Calculated properties

crystal & space group & case & functional & work function Φ [eV] \\
\hline
Ag2Al3 & C2/m & (001) surface, 10.0 Å film & DFT-r2SCAN & 4.2 \\